Calculated properties

Crystal  System  Functional  Remark  Result
a-Al2O3 (F coverage: 7.2 nm⁻²)  reaction MoO2Cl2 → MoO2Cl* + Cl* at a full inhibitor layer of aniline (bound by aniline → aniline*; 0.9 per nm²), 1.11 nm² cell, gas at 10 Pa  transition-state theory on r2SCAN+rVV10  not checked against measurements; from a constrained structure, not a true saddle; one patch of a glass that a learned potential made; the constraint may raise the top; the slab has a lower form; with estimated vibrations  Arrhenius activation energy of the reaction from the adsorbed state (400 °C) 0.64 eV; log10 of the prefactor of the reaction from the adsorbed state in s⁻¹ (400 °C) 13.2; log10 of the rate constant of the reaction from the adsorbed state in s⁻¹ (400 °C) 8.4; log10 of the forward rate per site in s⁻¹, ignoring the reverse reaction (400 °C) 2.4
H_i defect in amorphous In-Ga oxide, cation ratio In:Ga = 1:1  180-atom sample no. 7  DD-PBE0  a learned potential made the glass; not checked against measurements  transition level below conduction band (+1/-1, between each charge's most stable site, counting only the hydride at -1) -0.69 eV; transition level below conduction band (+1/-1, between each charge's most stable site) -0.26 eV
the aqueous equilibrium [Ce(H2O)9]⁴⁺ + C3H2O4²⁻ ⇌ [Ce(C3H3O4)(OH)(H2O)6]²⁺ + 2 H2O  ligand, in any protonation state: malonate  PBE0-D3(BJ)/SMD//B3LYP-D4 with no outer waters  the same calculation in ωB97M-V/SMD missed its lab check; the method's mean absolute error on like measurements is 8.8 log units  log10 of the binding constant at 25 °C 30.2
gaseous YH2(NH2)  name: amidodihydridoyttrium  binary-encounter-Bethe (BEB) theory on Hartree-Fock orbitals with an ωB97M-V threshold  not checked against measurements; Hartree-Fock's electronic state may differ from DFT's  peak total electron-impact ionization cross section 8.51 Å²; electron energy at the peak of the ionization cross section 64 eV
free-standing (101) slab of tetragonal (P42/nmc) ZrO2 with 5 cation layers  indexed on a 3.6 × 3.6 × 5.2 Å cell, with 6 H2O taken up on each face per 45 Å² cell  r2SCAN+rVV10  not checked against measurements  effective coordination number in cation layer 1 (counted from the surface, mean of both faces) 6.0; effective coordination number in cation layer 2 (counted from the surface, mean of both faces) 6.5; effective coordination number in cation layer 3 (counted from the surface, mean of both faces) 6.5
HF-promoted aqueous hydrolysis of the Si-Si bond of Si(SiH3)F2-SiH3 (Si cluster model)  3 further explicit waters, etchant at 1 mol/L, associative path  PBE0-D3(BJ)/SMD//B3LYP-D4  this method missed its lab check  Gibbs energy of the product complex relative to the separated reactants (25 °C) -77.5 kJ/mol
F⁻ coordination to aqueous [Mg(H2O)6]²⁺ forming [MgF(H2O)5]⁺ and releasing H2O  -  r2SCAN-D4/SMD//B3LYP-D4 with 12 explicit outer waters  the same calculation in ωB97M-V/SMD missed its lab check; the method's mean absolute error on like measurements is 1.9 log units  log10 of the binding constant at 25 °C 3.5
bare Cu(111)  reaction Hf(OtBu)4 → Hf(OtBu)3* + OtBu* (Hf(OtBu)4 = tetrakis(tert-butoxo)hafnium) at a full inhibitor layer of ethanol (bound by EtOH → C2H5O* + ½ H2; 4.7 per nm²), 1.48 nm² cell, gas at 10 Pa  transition-state theory on optB88-vdW//r2SCAN+rVV10  not checked against measurements; the inhibitors move aside, over an unknown barrier; the product can fall back, so it assumes a further step that takes 1 s; with estimated vibrations  log10 of the net rate per site in s⁻¹, ignoring competing reactions (150 °C) -38.8; log10 of the net rate per site in s⁻¹, ignoring competing reactions (250 °C) -34.4; log10 of the net rate per site in s⁻¹, ignoring competing reactions (350 °C) -31.4
Ru/Ir(111) (single adatom, 3% biaxial compression)  -  RPBE  the same calculation in r2SCAN+rVV10 missed its lab check on metal adatoms  adsorption energy from the free atom (negative if bound) -4.074 eV
initially clean Si(100)-p(2×2) (asymmetric dimers) with 3.4 Cl/nm² added  recoil ejection of Cl from the surface, kick along the outward normal to the Cl atom, which has 1 Cl-Si bond to the surface and is outermost, 1.18 nm² cell at 0 K  PBEsol on r2SCAN geometries  the same calculation in r2SCAN missed its lab check on differences between elements' cohesive energies  frozen-atom removal energy (to take neutral Cl far away with every atom frozen) 4.33 eV
adsorbed Ag cluster of size n = 6 on W(110)  unreacted with the surface  r2SCAN+rVV10  this method missed its lab check  energy of the heaped or upright form less the flat-lying form 0.86 eV
(101) surface of α-cristobalite SiO2 with 4.9 fluorine atoms per square nanometer  etch step (*O)2SiF2 + HF(g) → (*O)SiF3 + *OH (HF breaking the Si-O back bond; once the site has reacted with 1 HF), 1.63 nm² cell  r2SCAN+rVV10  -  zero-point correction to the activation barrier (from the adsorbed state) -0.05 eV; zero-point correction to the transition-state energy (relative to the separated reactants) 0.01 eV; zero-point correction to the adsorption energy before reaction 0.06 eV; zero-point correction to the reaction energy (from the separated reactants to the product) 0.10 eV